DFT results

At the MACE-MPA-0 (machine-learned potential) level, Ti4AgZn [#123] (remark: doubtful: it relaxed to a cell whose proportions differ from the given one's by over 8%) shows a C44 of 70.45 GPa, a polycrystalline Poisson's ratio ν (Hill average) of 0.335, a polycrystalline P-wave velocity of 5.317 km/s, an aggregate shear-wave velocity VS of 2.652 km/s and a Debye temperature ΘD from the average sound velocity of 346.7 K.

According to vdW-DF-C09, Ti2MoRu [Fm-3m] has a C44 of 59.74 GPa, a polycrystalline Poisson's ratio ν (Hill average) of 0.346, a polycrystalline P-wave velocity of 6.215 km/s, an aggregate shear-wave velocity VS of 3.013 km/s and a Debye temperature ΘD from the average sound velocity of 411.1 K.

At the DFT-PBEsol level, TiFeCoIn [F-43m] shows a C44 of 100.5 GPa, a polycrystalline Poisson's ratio ν (Hill average) of 0.286, a polycrystalline P-wave velocity of 6.038 km/s, an aggregate shear-wave velocity VS of 3.304 km/s and a Debye temperature ΘD from the average sound velocity of 462.9 K.

According to PET-OMat-S (machine-learned potential), Ti3CoRh2 [P4/mmm] has a C44 of 56.13 GPa, a polycrystalline Poisson's ratio ν (Hill average) of 0.360, a polycrystalline P-wave velocity of 5.595 km/s, an aggregate shear-wave velocity VS of 2.619 km/s and a Debye temperature ΘD from the average sound velocity of 361.0 K.

At the DFT-PBEsol level, YZrZn2 [#225] shows a C44 of 51.44 GPa, an orientationally averaged unscreened plasma frequency of 3.274 eV, a product of resistivity and electron mean free path, averaged over directions of 12.85 10⁻¹⁶ Ω m², a polycrystalline Poisson's ratio ν (Hill average) of 0.328, a polycrystalline P-wave velocity of 4.493 km/s and an aggregate shear-wave velocity VS of 2.275 km/s.

At the PET-OMat-S (machine-learned potential) level, Hf3Zn2Sn [#123] shows a C44 of 44.56 GPa, a polycrystalline Poisson's ratio ν (Hill average) of 0.351, a polycrystalline P-wave velocity of 3.613 km/s, an aggregate shear-wave velocity VS of 1.731 km/s and a Debye temperature ΘD from the average sound velocity of 215.9 K.

At the PET-OMAD-S (machine-learned potential) level, Ta2W2Nb [I4mm] shows a C44 of 51.69 GPa, a polycrystalline Poisson's ratio ν (Hill average) of 0.381, a polycrystalline P-wave velocity of 4.146 km/s, an aggregate shear-wave velocity VS of 1.821 km/s and a Debye temperature ΘD from the average sound velocity of 239.2 K.

According to DFT-PBEsol, Ge9Si [#82] has a C44 of 61.12 GPa, a polycrystalline Poisson's ratio ν (Hill average) of 0.212, a calculated Vickers hardness (empirical relation) of 7.545 GPa, a polycrystalline P-wave velocity of 5.213 km/s, an aggregate shear-wave velocity VS of 3.152 km/s and a Debye temperature ΘD from the average sound velocity of 367.4 K.

At the PET-OMat-S (machine-learned potential) level, Ti5WAu2 [#115] shows a C44 of 58.89 GPa, a polycrystalline Poisson's ratio ν (Hill average) of 0.298, a polycrystalline P-wave velocity of 4.958 km/s, an aggregate shear-wave velocity VS of 2.660 km/s and a Debye temperature ΘD from the average sound velocity of 347.5 K.

At the DFT-PBEsol level, In4Al2AsSb5 [#156] shows a C44 of 20.77 GPa, a polycrystalline Poisson's ratio ν (Hill average) of 0.292, a calculated Vickers hardness (empirical relation) of 3.462 GPa, a polycrystalline P-wave velocity of 3.865 km/s, an aggregate shear-wave velocity VS of 2.094 km/s and a Debye temperature ΘD from the average sound velocity of 219.9 K.

According to PET-OMAD-S+D3(BJ) (machine-learned potential), HfSn2S3Se3 [#156] has a C44 of 16.31 GPa and a polycrystalline Poisson's ratio ν (Hill average) of 0.247.

At the AM05 level, RhCuAs [#216] shows a C44 of 43.87 GPa, a polycrystalline Poisson's ratio ν (Hill average) of 0.417, a polycrystalline P-wave velocity of 4.766 km/s, an aggregate shear-wave velocity VS of 1.796 km/s and a Debye temperature ΘD from the average sound velocity of 246.1 K.

As measured, AgCl (Fm-3m) has a C44 of 6.3 GPa (NaCl type, single crystal, 298 K), a Poisson's ratio of 0.41 (cerargyrite), a longitudinal speed of sound of 3.132 km/s (rock salt, 293 K, Hill average of single-crystal constants, ultrasonic pulse), a transverse speed of sound of 1.194 km/s (rock salt, 295 K, Hill average of single-crystal elastic constants, ultrasonic pulse) and a Debye temperature of 183 K (298 K, calorimetric, fitted to room-temperature data). At the DFT-PBEsol level, B1 AgCl shows a C44 of 4.59 GPa, a polycrystalline Poisson's ratio ν (Hill average) of 0.435, a polycrystalline P-wave velocity of 3.376 km/s, an aggregate shear-wave velocity VS of 1.148 km/s and a Debye temperature ΘD from the average sound velocity of 142.7 K.

At the PET-OMat-S (machine-learned potential) level, HgInGaTe4 [#82] shows a C44 of 17.73 GPa, a polycrystalline Poisson's ratio ν (Hill average) of 0.251, a polycrystalline P-wave velocity of 2.596 km/s, an aggregate shear-wave velocity VS of 1.496 km/s and a Debye temperature ΘD from the average sound velocity of 150.7 K.

At the AM05 level, NiGaP [#216] shows a C44 of 45.81 GPa, an orientationally averaged unscreened plasma frequency of 4.814 eV, a product of resistivity and electron mean free path, averaged over directions of 14.06 10⁻¹⁶ Ω m², a polycrystalline Poisson's ratio ν (Hill average) of 0.387, a polycrystalline P-wave velocity of 5.365 km/s and an aggregate shear-wave velocity VS of 2.303 km/s.

According to PET-OMat-S (machine-learned potential), HfTiRh6 [#123] has a C44 of 151.6 GPa, a polycrystalline Poisson's ratio ν (Hill average) of 0.278, a polycrystalline P-wave velocity of 5.601 km/s, an aggregate shear-wave velocity VS of 3.105 km/s and a Debye temperature ΘD from the average sound velocity of 419.6 K.